Relaxed structures from a DFT study of these cases:
- MoO2Cl2 adsorbed on a full inhibitor layer of aniline (bound by aniline → aniline*; 1.3 per nm²) on bare Ir(111)
- the reaction MoO2Cl2 → MoO2Cl* + Cl* at a full inhibitor layer of aniline (bound by aniline → aniline*; 1.3 per nm²) on bare Ir(111)
- MoO2Cl2 adsorbed on a full inhibitor layer of aniline (bound by aniline → aniline*; 1.3 per nm²), less one molecule per cell, on bare Ir(111)
- the reaction MoO2Cl2 → MoO2Cl* + Cl* at a full inhibitor layer of aniline (bound by aniline → aniline*; 1.3 per nm²), less one molecule per cell, on bare Ir(111)

They can include metastable forms and reference structures, such as a clean host or a free molecule. Learned potentials proposed many of the starting structures, and made any amorphous part.

A slab (C12Cl2H14Ir100MoN2O2), relaxed in r2SCAN+rVV10 with the first 50 atoms held:
133
Lattice="13.5546 0 0 -6.7773 11.7386 0 0 0 25" pbc="T T F"
Ir 0 1.565 6
Ir 2.711 1.565 6
Ir 5.422 1.565 6
Ir 8.133 1.565 6
Ir 10.844 1.565 6
Ir -1.355 3.913 6
Ir 1.356 3.913 6
Ir 4.066 3.913 6
Ir 6.777 3.913 6
Ir 9.488 3.913 6
Ir -2.711 6.261 6
Ir 0 6.261 6
Ir 2.711 6.261 6
Ir 5.422 6.261 6
Ir 8.133 6.261 6
Ir -4.066 8.608 6
Ir -1.355 8.608 6
Ir 1.356 8.608 6
Ir 4.066 8.608 6
Ir 6.777 8.608 6
Ir -5.422 10.956 6
Ir -2.711 10.956 6
Ir 0 10.956 6
Ir 2.711 10.956 6
Ir 5.422 10.956 6
Ir 1.355 0.783 8.213
Ir 4.066 0.783 8.213
Ir 6.777 0.783 8.213
Ir 9.488 0.783 8.213
Ir 12.199 0.783 8.213
Ir 0 3.13 8.213
Ir 2.711 3.13 8.213
Ir 5.422 3.13 8.213
Ir 8.133 3.13 8.213
Ir 10.844 3.13 8.213
Ir -1.356 5.478 8.213
Ir 1.355 5.478 8.213
Ir 4.066 5.478 8.213
Ir 6.777 5.478 8.213
Ir 9.488 5.478 8.213
Ir -2.711 7.826 8.213
Ir 0 7.826 8.213
Ir 2.711 7.826 8.213
Ir 5.422 7.826 8.213
Ir 8.133 7.826 8.213
Ir -4.066 10.174 8.213
Ir -1.355 10.174 8.213
Ir 1.355 10.174 8.213
Ir 4.066 10.174 8.213
Ir 6.777 10.174 8.213
Ir -0.001 0.005 10.437
Ir 2.699 0.003 10.413
Ir 5.429 0.004 10.41
Ir -1.332 2.347 10.423
Ir 4.063 2.349 10.409
Ir 6.762 2.334 10.398
Ir 9.486 2.342 10.389
Ir 1.362 2.361 10.391
Ir -2.699 4.713 10.42
Ir 0.01 4.703 10.423
Ir 2.718 4.691 10.389
Ir 5.415 4.684 10.398
Ir 8.132 4.687 10.387
Ir -4.055 7.035 10.379
Ir -1.343 7.042 10.391
Ir 1.354 7.049 10.396
Ir 4.067 7.047 10.377
Ir 6.778 7.037 10.358
Ir -2.701 9.387 10.385
Ir 0.006 9.385 10.41
Ir 2.713 9.38 10.441
Ir 5.421 9.395 10.415
Ir 8.121 9.4 10.374
Ir 1.341 11.728 10.399
Ir 4.062 11.733 10.4
Ir 6.817 3.92 12.548
Ir 8.126 6.243 12.546
Ir 2.735 6.277 12.512
Ir 5.464 6.263 12.53
Ir -4.088 8.594 12.507
Ir -2.724 10.945 12.515
Ir 2.706 10.998 12.546
Ir 2.704 1.533 12.62
Ir -0.016 1.597 12.633
Ir 8.117 1.562 12.573
Ir 10.815 1.594 12.561
Ir -1.364 3.918 12.566
Ir 9.48 3.895 12.57
Ir 1.377 3.956 12.61
Ir -2.739 6.239 12.634
Ir 0.021 6.265 12.618
Ir -1.42 8.619 12.63
Ir 4.081 8.593 12.621
Ir -5.405 10.93 12.6
Ir 5.373 11.008 12.643
Ir 5.407 1.57 12.717
Ir 4.128 3.981 12.699
Ir 6.808 8.549 12.653
Ir 1.412 8.624 12.709
Ir -0.021 10.947 12.727
C 2.017 2.148 14.613
C 2.022 3.616 14.637
C -0.04 6.994 14.642
C -1.305 7.748 14.617
C 3.198 1.337 14.708
N 0.692 1.579 14.706
C 4.561 1.931 14.721
C 3.376 4.195 14.732
N -2.472 6.888 14.729
C 1.148 7.859 14.743
C -1.386 9.178 14.713
C -0.171 10.044 14.725
O -5.456 10.653 14.697
C 4.565 3.404 14.761
C 1.092 9.283 14.77
Mo 6.801 9.376 14.89
H 0.724 0.597 15.006
H -3.314 7.38 15.023
H 3.08 0.315 15.054
H 5.471 3.878 15.123
H 3.449 5.217 15.093
H 2.053 7.392 15.113
Cl 4.446 8.206 15.05
H -2.319 9.617 15.058
H 1.967 9.806 15.146
Cl 5.209 11.224 15.177
H 0.071 2.122 15.298
H 1.286 4.059 15.314
H -2.306 6.092 15.34
H -0.037 6.139 15.325
H 5.26 1.453 15.408
H -0.222 10.884 15.418
O 7.417 8.255 16.004

A slab (C12Cl2H14Ir100MoN2O2), relaxed in r2SCAN+rVV10 with the first 50 atoms held:
133
Lattice="13.5546 0 0 -6.7773 11.7386 0 0 0 25" pbc="T T F"
Ir 0 1.565 6
Ir 2.711 1.565 6
Ir 5.422 1.565 6
Ir 8.133 1.565 6
Ir 10.844 1.565 6
Ir -1.355 3.913 6
Ir 1.356 3.913 6
Ir 4.066 3.913 6
Ir 6.777 3.913 6
Ir 9.488 3.913 6
Ir -2.711 6.261 6
Ir 0 6.261 6
Ir 2.711 6.261 6
Ir 5.422 6.261 6
Ir 8.133 6.261 6
Ir -4.066 8.608 6
Ir -1.355 8.608 6
Ir 1.356 8.608 6
Ir 4.066 8.608 6
Ir 6.777 8.608 6
Ir -5.422 10.956 6
Ir -2.711 10.956 6
Ir 0 10.956 6
Ir 2.711 10.956 6
Ir 5.422 10.956 6
Ir 1.355 0.783 8.213
Ir 4.066 0.783 8.213
Ir 6.777 0.783 8.213
Ir 9.488 0.783 8.213
Ir 12.199 0.783 8.213
Ir 0 3.13 8.213
Ir 2.711 3.13 8.213
Ir 5.422 3.13 8.213
Ir 8.133 3.13 8.213
Ir 10.844 3.13 8.213
Ir -1.356 5.478 8.213
Ir 1.355 5.478 8.213
Ir 4.066 5.478 8.213
Ir 6.777 5.478 8.213
Ir 9.488 5.478 8.213
Ir -2.711 7.826 8.213
Ir 0 7.826 8.213
Ir 2.711 7.826 8.213
Ir 5.422 7.826 8.213
Ir 8.133 7.826 8.213
Ir -4.066 10.174 8.213
Ir -1.355 10.174 8.213
Ir 1.355 10.174 8.213
Ir 4.066 10.174 8.213
Ir 6.777 10.174 8.213
Ir 0.001 0.023 10.388
Ir 2.714 0.012 10.385
Ir 5.432 0.003 10.423
Ir 8.117 0.007 10.44
Ir 10.834 0.014 10.404
Ir 4.065 2.35 10.412
Ir 6.77 2.33 10.431
Ir 9.482 2.343 10.431
Ir 1.36 2.366 10.39
Ir -2.698 4.704 10.43
Ir 2.718 4.689 10.392
Ir 5.417 4.679 10.404
Ir 8.13 4.68 10.381
Ir -4.047 7.027 10.392
Ir -1.341 7.037 10.396
Ir 1.353 7.047 10.393
Ir 4.069 7.038 10.362
Ir 6.785 7.035 10.372
Ir -2.697 9.384 10.385
Ir 0.005 9.387 10.408
Ir 2.698 9.39 10.399
Ir 5.423 9.393 10.365
Ir 8.131 9.387 10.353
Ir -1.352 2.359 10.458
Ir -0.004 4.693 10.458
Ir 6.812 3.949 12.54
Ir 2.77 6.297 12.519
Ir -4.12 8.619 12.528
Ir 4.111 8.609 12.546
Ir -5.439 10.899 12.529
Ir -2.746 10.936 12.518
Ir 2.747 10.947 12.541
Ir 5.434 10.913 12.545
Ir 0.014 1.526 12.603
Ir 2.682 1.503 12.628
Ir 10.873 1.474 12.646
Ir 1.401 3.948 12.597
Ir -2.738 6.297 12.624
Ir 0.055 6.29 12.606
Ir 5.45 6.295 12.551
Ir 8.124 6.257 12.554
Ir -1.417 8.622 12.627
Ir 6.783 8.604 12.553
Ir 8.085 1.547 12.655
Ir 5.366 1.551 12.703
Ir -1.311 3.944 12.685
Ir 4.129 3.987 12.712
Ir 9.448 3.954 12.653
Ir 1.447 8.626 12.711
Ir -0.032 10.923 12.703
C 1.966 2.119 14.618
C 1.995 3.589 14.635
C 0.035 7.001 14.639
C -1.245 7.727 14.621
C 3.139 1.297 14.717
O 11.034 1.491 14.717
N 0.617 1.589 14.705
C 4.514 1.875 14.72
Mo 10.474 3.186 14.745
C 3.357 4.148 14.741
N -2.386 6.841 14.72
C 1.208 7.891 14.746
C -1.358 9.154 14.715
C -0.163 10.046 14.719
C 4.538 3.347 14.77
O -1.469 4.038 14.782
C 1.116 9.316 14.768
Cl 8.115 1.815 15.046
H 3.024 0.276 15.071
H 0.564 0.647 15.083
H 5.45 3.798 15.148
H 3.434 5.165 15.114
H -3.223 7.285 15.088
H 2.124 7.443 15.117
H -2.296 9.572 15.068
H 1.971 9.872 15.14
H -0.019 2.216 15.201
H 1.247 4.045 15.29
H -2.171 5.994 15.252
H 0.045 6.128 15.296
H 5.221 1.388 15.392
H -0.223 10.899 15.396
Cl 9.659 4.403 16.567

A slab (C12Cl2H14Ir100MoN2O2), relaxed in r2SCAN+rVV10 with the first 50 atoms held:
133
Lattice="13.5546 0 0 -6.7773 11.7386 0 0 0 25" pbc="T T F"
Ir 0 1.565 6
Ir 2.711 1.565 6
Ir 5.422 1.565 6
Ir 8.133 1.565 6
Ir 10.844 1.565 6
Ir -1.355 3.913 6
Ir 1.356 3.913 6
Ir 4.066 3.913 6
Ir 6.777 3.913 6
Ir 9.488 3.913 6
Ir -2.711 6.261 6
Ir 0 6.261 6
Ir 2.711 6.261 6
Ir 5.422 6.261 6
Ir 8.133 6.261 6
Ir -4.066 8.608 6
Ir -1.355 8.608 6
Ir 1.356 8.608 6
Ir 4.066 8.608 6
Ir 6.777 8.608 6
Ir -5.422 10.956 6
Ir -2.711 10.956 6
Ir 0 10.956 6
Ir 2.711 10.956 6
Ir 5.422 10.956 6
Ir 1.355 0.783 8.213
Ir 4.066 0.783 8.213
Ir 6.777 0.783 8.213
Ir 9.488 0.783 8.213
Ir 12.199 0.783 8.213
Ir 0 3.13 8.213
Ir 2.711 3.13 8.213
Ir 5.422 3.13 8.213
Ir 8.133 3.13 8.213
Ir 10.844 3.13 8.213
Ir -1.356 5.478 8.213
Ir 1.355 5.478 8.213
Ir 4.066 5.478 8.213
Ir 6.777 5.478 8.213
Ir 9.488 5.478 8.213
Ir -2.711 7.826 8.213
Ir 0 7.826 8.213
Ir 2.711 7.826 8.213
Ir 5.422 7.826 8.213
Ir 8.133 7.826 8.213
Ir -4.066 10.174 8.213
Ir -1.355 10.174 8.213
Ir 1.355 10.174 8.213
Ir 4.066 10.174 8.213
Ir 6.777 10.174 8.213
Ir 0.011 0.008 10.418
Ir 2.703 0.003 10.414
Ir 5.427 0.003 10.416
Ir 4.063 2.35 10.409
Ir 6.784 2.322 10.443
Ir 9.488 2.343 10.39
Ir 1.36 2.361 10.393
Ir -2.698 4.713 10.417
Ir 0.012 4.703 10.42
Ir 2.717 4.691 10.389
Ir 5.412 4.683 10.397
Ir 8.13 4.688 10.386
Ir -4.054 7.034 10.384
Ir -1.342 7.041 10.391
Ir 1.354 7.05 10.396
Ir 4.069 7.043 10.364
Ir 6.783 7.039 10.362
Ir -2.704 9.387 10.386
Ir 0.002 9.383 10.41
Ir 2.699 9.408 10.438
Ir 5.434 9.391 10.38
Ir 8.129 9.391 10.379
Ir 1.336 11.729 10.405
Ir 4.064 11.736 10.385
Ir 12.201 2.335 10.459
Ir 8.123 6.237 12.544
Ir 2.756 6.295 12.519
Ir 5.445 6.282 12.548
Ir -4.092 8.605 12.525
Ir 4.094 8.604 12.549
Ir -2.723 10.944 12.519
Ir 2.697 1.529 12.628
Ir -0.016 1.581 12.643
Ir 8.089 1.58 12.595
Ir 10.865 1.594 12.591
Ir -1.354 3.928 12.568
Ir 6.81 3.933 12.55
Ir 9.478 3.933 12.56
Ir 1.38 3.96 12.607
Ir -2.737 6.249 12.639
Ir 0.03 6.265 12.62
Ir -1.426 8.613 12.629
Ir -5.418 10.938 12.628
Ir 2.739 10.943 12.559
Ir 5.417 10.946 12.552
Ir 5.389 1.57 12.719
Ir 4.122 3.987 12.701
Ir 1.435 8.619 12.728
Ir 6.741 8.558 12.683
Ir -0.042 10.92 12.701
Cl 9.493 0.83 14.563
C 1.999 2.159 14.619
C 2.015 3.628 14.637
C -0.012 6.984 14.647
C -1.288 7.721 14.621
C 3.182 1.349 14.716
N 0.659 1.614 14.723
C 4.548 1.938 14.723
C 3.37 4.201 14.732
N -2.446 6.854 14.72
C -1.387 9.15 14.715
C -0.183 10.03 14.722
C 4.558 3.41 14.762
C 1.168 7.862 14.754
C 1.089 9.286 14.78
O -5.425 10.795 14.807
Mo 7.493 9.123 14.886
H 3.071 0.33 15.069
H 0.67 0.645 15.062
H 5.466 3.882 15.123
H 3.443 5.224 15.088
H -3.298 7.319 15.067
H 2.079 7.408 15.131
H -2.326 9.572 15.065
H 1.95 9.824 15.161
H 0.051 2.206 15.28
H 1.281 4.078 15.312
H -2.251 6.031 15.285
H -0.005 6.128 15.328
H 5.245 1.458 15.412
H -0.245 10.879 15.405
O 8.65 8.042 15.556
Cl 5.639 9.154 16.227

A slab (C6Cl2H7Ir100MoNO2), relaxed in r2SCAN+rVV10 with the first 50 atoms held:
119
Lattice="13.5546 0 0 -6.7773 11.7386 0 0 0 25" pbc="T T F"
Ir 0 1.565 6
Ir 2.711 1.565 6
Ir 5.422 1.565 6
Ir 8.133 1.565 6
Ir 10.844 1.565 6
Ir -1.355 3.913 6
Ir 1.356 3.913 6
Ir 4.066 3.913 6
Ir 6.777 3.913 6
Ir 9.488 3.913 6
Ir -2.711 6.261 6
Ir 0 6.261 6
Ir 2.711 6.261 6
Ir 5.422 6.261 6
Ir 8.133 6.261 6
Ir -4.066 8.608 6
Ir -1.355 8.608 6
Ir 1.356 8.608 6
Ir 4.066 8.608 6
Ir 6.777 8.608 6
Ir -5.422 10.956 6
Ir -2.711 10.956 6
Ir 0 10.956 6
Ir 2.711 10.956 6
Ir 5.422 10.956 6
Ir 1.355 0.783 8.213
Ir 4.066 0.783 8.213
Ir 6.777 0.783 8.213
Ir 9.488 0.783 8.213
Ir 12.199 0.783 8.213
Ir 0 3.13 8.213
Ir 2.711 3.13 8.213
Ir 5.422 3.13 8.213
Ir 8.133 3.13 8.213
Ir 10.844 3.13 8.213
Ir -1.356 5.478 8.213
Ir 1.355 5.478 8.213
Ir 4.066 5.478 8.213
Ir 6.777 5.478 8.213
Ir 9.488 5.478 8.213
Ir -2.711 7.826 8.213
Ir 0 7.826 8.213
Ir 2.711 7.826 8.213
Ir 5.422 7.826 8.213
Ir 8.133 7.826 8.213
Ir -4.066 10.174 8.213
Ir -1.355 10.174 8.213
Ir 1.355 10.174 8.213
Ir 4.066 10.174 8.213
Ir 6.777 10.174 8.213
Ir 0.002 0.016 10.401
Ir 2.709 0.011 10.39
Ir 5.421 0.015 10.401
Ir 8.131 0.012 10.401
Ir 10.841 0.013 10.388
Ir -1.345 2.346 10.45
Ir 6.774 2.337 10.435
Ir 9.487 2.342 10.447
Ir 1.358 2.355 10.407
Ir 4.062 2.352 10.407
Ir 0.005 4.679 10.426
Ir 2.717 4.687 10.398
Ir 5.416 4.687 10.399
Ir 8.142 4.677 10.411
Ir 10.851 4.675 10.438
Ir -4.062 7.036 10.376
Ir -1.353 7.034 10.378
Ir 1.357 7.039 10.378
Ir 4.065 7.042 10.374
Ir 6.777 7.043 10.373
Ir -2.709 9.395 10.381
Ir 0 9.396 10.384
Ir 2.713 9.403 10.389
Ir 5.421 9.398 10.384
Ir 8.133 9.388 10.369
Ir 6.782 3.957 12.541
Ir 2.713 6.323 12.543
Ir -5.427 10.891 12.534
Ir -2.711 10.9 12.54
Ir 0.002 1.518 12.632
Ir 2.695 1.491 12.621
Ir -1.326 3.954 12.619
Ir 1.396 3.955 12.609
Ir 9.452 3.996 12.644
Ir -2.708 6.308 12.552
Ir 0.013 6.295 12.554
Ir 5.436 6.3 12.553
Ir 8.124 6.297 12.552
Ir -4.069 8.601 12.556
Ir -1.352 8.6 12.56
Ir 1.351 8.62 12.562
Ir 4.073 8.612 12.559
Ir 6.777 8.606 12.56
Ir -0.017 10.93 12.554
Ir 2.722 10.925 12.555
Ir 5.411 10.931 12.565
Ir 5.372 1.543 12.698
Ir 8.079 1.531 12.655
Ir 10.873 1.501 12.689
Ir 4.116 3.992 12.697
C 1.994 2.09 14.623
C 2.013 3.561 14.638
C 3.174 1.282 14.712
N 0.662 1.53 14.721
C 4.539 1.876 14.712
O 9.338 3.951 14.693
C 3.366 4.136 14.741
C 4.552 3.347 14.764
Mo 10.141 2.331 14.879
Cl -1.361 3.958 15.014
H 3.078 0.259 15.065
H 0.647 0.579 15.079
Cl 8.023 1.243 15.091
H 5.462 3.809 15.135
H 3.426 5.154 15.113
H 0.023 2.127 15.256
H 1.266 4.021 15.286
H 5.246 1.386 15.381
O 10.865 1.659 16.266

A slab (C6Cl2H7Ir100MoNO2), relaxed in r2SCAN+rVV10 with the first 50 atoms held:
119
Lattice="13.5546 0 0 -6.7773 11.7386 0 0 0 25" pbc="T T F"
Ir 0 1.565 6
Ir 2.711 1.565 6
Ir 5.422 1.565 6
Ir 8.133 1.565 6
Ir 10.844 1.565 6
Ir -1.355 3.913 6
Ir 1.356 3.913 6
Ir 4.066 3.913 6
Ir 6.777 3.913 6
Ir 9.488 3.913 6
Ir -2.711 6.261 6
Ir 0 6.261 6
Ir 2.711 6.261 6
Ir 5.422 6.261 6
Ir 8.133 6.261 6
Ir -4.066 8.608 6
Ir -1.355 8.608 6
Ir 1.356 8.608 6
Ir 4.066 8.608 6
Ir 6.777 8.608 6
Ir -5.422 10.956 6
Ir -2.711 10.956 6
Ir 0 10.956 6
Ir 2.711 10.956 6
Ir 5.422 10.956 6
Ir 1.355 0.783 8.213
Ir 4.066 0.783 8.213
Ir 6.777 0.783 8.213
Ir 9.488 0.783 8.213
Ir 12.199 0.783 8.213
Ir 0 3.13 8.213
Ir 2.711 3.13 8.213
Ir 5.422 3.13 8.213
Ir 8.133 3.13 8.213
Ir 10.844 3.13 8.213
Ir -1.356 5.478 8.213
Ir 1.355 5.478 8.213
Ir 4.066 5.478 8.213
Ir 6.777 5.478 8.213
Ir 9.488 5.478 8.213
Ir -2.711 7.826 8.213
Ir 0 7.826 8.213
Ir 2.711 7.826 8.213
Ir 5.422 7.826 8.213
Ir 8.133 7.826 8.213
Ir -4.066 10.174 8.213
Ir -1.355 10.174 8.213
Ir 1.355 10.174 8.213
Ir 4.066 10.174 8.213
Ir 6.777 10.174 8.213
Ir 0.003 0.016 10.402
Ir 2.712 0.013 10.391
Ir 5.419 0.014 10.402
Ir 8.13 0.012 10.392
Ir 10.844 0.019 10.41
Ir 6.762 2.345 10.398
Ir 1.361 2.358 10.399
Ir 4.064 2.353 10.415
Ir 9.493 2.351 10.413
Ir -2.7 4.691 10.445
Ir -0.002 4.683 10.431
Ir 2.721 4.688 10.393
Ir 5.412 4.685 10.411
Ir 8.139 4.685 10.387
Ir -4.056 7.03 10.394
Ir -1.363 7.029 10.405
Ir 1.356 7.038 10.381
Ir 4.07 7.04 10.372
Ir 6.785 7.034 10.38
Ir -2.709 9.392 10.382
Ir -0.002 9.395 10.383
Ir 2.713 9.398 10.379
Ir 5.42 9.396 10.377
Ir 8.133 9.385 10.367
Ir -1.351 2.351 10.469
Ir 2.719 6.325 12.541
Ir 8.109 6.262 12.55
Ir -4.075 8.618 12.545
Ir -5.429 10.894 12.537
Ir -2.703 10.908 12.542
Ir 0.011 1.511 12.619
Ir 2.698 1.494 12.621
Ir 8.087 1.549 12.562
Ir 10.821 1.507 12.621
Ir -1.274 3.912 12.644
Ir 6.805 3.928 12.553
Ir 1.406 3.96 12.597
Ir -2.701 6.311 12.64
Ir 0.039 6.294 12.554
Ir 5.433 6.3 12.554
Ir -1.341 8.621 12.554
Ir 1.352 8.622 12.561
Ir 4.076 8.615 12.558
Ir 6.779 8.597 12.559
Ir 2.693 10.927 12.554
Ir 5.422 10.916 12.555
Ir 0 10.957 12.565
Ir 5.388 1.548 12.736
Ir 9.42 3.902 12.692
Ir 4.125 3.989 12.701
C 1.956 2.14 14.63
C 1.988 3.607 14.634
C 3.125 1.318 14.724
N 0.611 1.609 14.712
C 4.497 1.902 14.73
O -1.259 3.901 14.709
C 3.343 4.172 14.743
C 4.522 3.373 14.778
Mo 10.471 4.067 14.898
Cl 10.647 1.51 15.015
H 3.018 0.297 15.079
H 0.553 0.685 15.13
H 3.413 5.194 15.101
Cl -2.835 6.457 15.066
H -0.04 2.265 15.157
H 5.432 3.831 15.151
H 1.223 4.081 15.252
H 5.201 1.407 15.399
O 9.519 3.918 16.292

A slab (C6Cl2H7Ir100MoNO2), relaxed in r2SCAN+rVV10 with the first 50 atoms held:
119
Lattice="13.5546 0 0 -6.7773 11.7386 0 0 0 25" pbc="T T F"
Ir 0 1.565 6
Ir 2.711 1.565 6
Ir 5.422 1.565 6
Ir 8.133 1.565 6
Ir 10.844 1.565 6
Ir -1.355 3.913 6
Ir 1.356 3.913 6
Ir 4.066 3.913 6
Ir 6.777 3.913 6
Ir 9.488 3.913 6
Ir -2.711 6.261 6
Ir 0 6.261 6
Ir 2.711 6.261 6
Ir 5.422 6.261 6
Ir 8.133 6.261 6
Ir -4.066 8.608 6
Ir -1.355 8.608 6
Ir 1.356 8.608 6
Ir 4.066 8.608 6
Ir 6.777 8.608 6
Ir -5.422 10.956 6
Ir -2.711 10.956 6
Ir 0 10.956 6
Ir 2.711 10.956 6
Ir 5.422 10.956 6
Ir 1.355 0.783 8.213
Ir 4.066 0.783 8.213
Ir 6.777 0.783 8.213
Ir 9.488 0.783 8.213
Ir 12.199 0.783 8.213
Ir 0 3.13 8.213
Ir 2.711 3.13 8.213
Ir 5.422 3.13 8.213
Ir 8.133 3.13 8.213
Ir 10.844 3.13 8.213
Ir -1.356 5.478 8.213
Ir 1.355 5.478 8.213
Ir 4.066 5.478 8.213
Ir 6.777 5.478 8.213
Ir 9.488 5.478 8.213
Ir -2.711 7.826 8.213
Ir 0 7.826 8.213
Ir 2.711 7.826 8.213
Ir 5.422 7.826 8.213
Ir 8.133 7.826 8.213
Ir -4.066 10.174 8.213
Ir -1.355 10.174 8.213
Ir 1.355 10.174 8.213
Ir 4.066 10.174 8.213
Ir 6.777 10.174 8.213
Ir 0.008 0.012 10.4
Ir 2.71 0.012 10.393
Ir 5.417 0.014 10.403
Ir 8.129 0.029 10.424
Ir 10.847 0.001 10.383
Ir -1.338 2.348 10.437
Ir 6.759 2.34 10.411
Ir 9.49 2.349 10.392
Ir 1.359 2.357 10.397
Ir 4.06 2.353 10.415
Ir 0.001 4.691 10.45
Ir 2.718 4.69 10.395
Ir 5.431 4.675 10.437
Ir 8.134 4.688 10.385
Ir 10.839 4.68 10.441
Ir -4.062 7.035 10.372
Ir -1.353 7.035 10.396
Ir 1.341 7.031 10.411
Ir 4.066 7.039 10.373
Ir 6.784 7.039 10.378
Ir -5.416 9.384 10.375
Ir -2.709 9.393 10.379
Ir -0.005 9.394 10.39
Ir 2.711 9.392 10.377
Ir 5.427 9.389 10.376
Ir 2.734 6.325 12.54
Ir 8.143 6.299 12.549
Ir -5.427 10.89 12.538
Ir -2.71 10.907 12.544
Ir -0.011 1.514 12.625
Ir 2.685 1.491 12.629
Ir 8.124 1.508 12.6
Ir 10.842 1.512 12.555
Ir 1.408 3.933 12.588
Ir 9.498 3.914 12.58
Ir 6.779 3.952 12.561
Ir 0.069 6.317 12.645
Ir 5.441 6.305 12.557
Ir -4.06 8.589 12.555
Ir -1.352 8.641 12.56
Ir 1.366 8.637 12.557
Ir 4.082 8.621 12.561
Ir 6.777 8.605 12.56
Ir 2.718 10.938 12.562
Ir 5.413 10.924 12.562
Ir 0 10.951 12.568
Ir 5.359 1.539 12.709
Ir -1.349 3.839 12.669
Ir 4.119 3.995 12.714
Ir -2.738 6.298 12.653
Cl 8.2 3.098 14.536
C 1.955 2.121 14.628
C 1.971 3.589 14.631
C 3.133 1.308 14.726
N 0.614 1.578 14.718
C 4.501 1.902 14.726
C 3.32 4.164 14.745
Mo -1.665 5.575 14.744
C 4.507 3.374 14.778
O -1.354 3.806 14.778
O -0.088 6.35 14.805
H 3.033 0.287 15.083
H 0.575 0.641 15.109
H 3.379 5.184 15.111
H -0.03 2.213 15.195
H 5.406 3.842 15.161
H 1.209 4.062 15.255
H 5.209 1.412 15.395
Cl -3.047 6.179 16.444

A slab (C6Cl2H7Ir100MoNO2), relaxed in r2SCAN+rVV10 with the first 50 atoms held:
119
Lattice="13.5546 0 0 -6.7773 11.7386 0 0 0 25" pbc="T T F"
Ir 0 1.565 6
Ir 2.711 1.565 6
Ir 5.422 1.565 6
Ir 8.133 1.565 6
Ir 10.844 1.565 6
Ir -1.355 3.913 6
Ir 1.356 3.913 6
Ir 4.066 3.913 6
Ir 6.777 3.913 6
Ir 9.488 3.913 6
Ir -2.711 6.261 6
Ir 0 6.261 6
Ir 2.711 6.261 6
Ir 5.422 6.261 6
Ir 8.133 6.261 6
Ir -4.066 8.608 6
Ir -1.355 8.608 6
Ir 1.356 8.608 6
Ir 4.066 8.608 6
Ir 6.777 8.608 6
Ir -5.422 10.956 6
Ir -2.711 10.956 6
Ir 0 10.956 6
Ir 2.711 10.956 6
Ir 5.422 10.956 6
Ir 1.355 0.783 8.213
Ir 4.066 0.783 8.213
Ir 6.777 0.783 8.213
Ir 9.488 0.783 8.213
Ir 12.199 0.783 8.213
Ir 0 3.13 8.213
Ir 2.711 3.13 8.213
Ir 5.422 3.13 8.213
Ir 8.133 3.13 8.213
Ir 10.844 3.13 8.213
Ir -1.356 5.478 8.213
Ir 1.355 5.478 8.213
Ir 4.066 5.478 8.213
Ir 6.777 5.478 8.213
Ir 9.488 5.478 8.213
Ir -2.711 7.826 8.213
Ir 0 7.826 8.213
Ir 2.711 7.826 8.213
Ir 5.422 7.826 8.213
Ir 8.133 7.826 8.213
Ir -4.066 10.174 8.213
Ir -1.355 10.174 8.213
Ir 1.355 10.174 8.213
Ir 4.066 10.174 8.213
Ir 6.777 10.174 8.213
Ir 5.414 0.014 10.394
Ir 8.13 0.001 10.386
Ir -1.329 2.333 10.428
Ir 4.06 2.349 10.411
Ir 6.759 2.342 10.396
Ir 9.49 2.344 10.387
Ir 1.364 2.354 10.4
Ir -2.7 4.688 10.383
Ir 0.017 4.686 10.403
Ir 2.72 4.687 10.391
Ir 5.414 4.689 10.402
Ir 8.129 4.688 10.388
Ir -4.064 7.039 10.373
Ir -1.351 7.038 10.382
Ir 1.362 7.043 10.386
Ir 4.072 7.045 10.39
Ir 6.777 7.038 10.364
Ir -2.714 9.394 10.386
Ir 0.001 9.396 10.387
Ir 2.73 9.387 10.421
Ir 5.424 9.396 10.428
Ir 8.125 9.396 10.4
Ir -4.083 11.736 10.426
Ir 4.073 11.736 10.4
Ir -6.773 11.735 10.453
Ir 6.824 3.92 12.548
Ir 2.686 6.3 12.532
Ir 5.461 6.26 12.537
Ir -4.028 8.569 12.548
Ir -2.682 10.903 12.543
Ir 2.714 1.522 12.621
Ir -0.011 1.594 12.642
Ir 8.126 1.561 12.563
Ir 10.807 1.591 12.558
Ir -1.362 3.933 12.561
Ir 9.501 3.919 12.562
Ir 1.369 3.962 12.62
Ir -2.701 6.249 12.559
Ir 8.15 6.244 12.553
Ir -0.005 6.271 12.558
Ir -1.347 8.597 12.556
Ir 1.333 8.618 12.562
Ir 4.04 8.593 12.63
Ir -5.397 10.912 12.616
Ir 0 10.967 12.567
Ir 2.676 10.967 12.555
Ir 5.364 11.004 12.649
Ir 5.407 1.558 12.721
Ir 4.123 3.984 12.692
Ir 6.814 8.537 12.655
C 2.016 2.146 14.624
C 2.025 3.613 14.644
C 3.195 1.334 14.714
N 0.691 1.578 14.712
C 4.556 1.932 14.723
C 3.375 4.195 14.736
O -5.501 10.632 14.693
C 4.562 3.404 14.763
Mo 6.721 9.389 14.895
H 0.722 0.596 15.014
Cl 4.332 8.24 15.012
H 3.086 0.311 15.06
H 5.47 3.877 15.123
H 3.441 5.218 15.094
Cl 5.162 11.258 15.131
H 0.071 2.123 15.304
H 1.281 4.07 15.299
H 5.264 1.446 15.393
O 7.243 8.297 16.066
